Calculated properties

MgCd2HgS4 in Cm by HSE06@PBE => calculated Eg^dir 2.070 eV